Si4CGe3 [Cm, No. 8] by LDA → V/N 18 Å³ per atom
Th4Al7Zn [C2221, No. 20], middle pair by PET-OMat-S (machine-learned potential) → pair interaction energy (negative = attractive) 0.015 eV
KInBr2 [P-3m1, No. 164] by PBE → lattice parameter a 4.641 Å, c-axis lattice parameter 8.098 Å
Si2CGe [P3m1, No. 156], neutral v_{Ge}, calculated in a cell of 36 atoms by PBEsol → mean density of states in a window of roughly ±0.4 eV centred on EF 0.181 states/eV per atom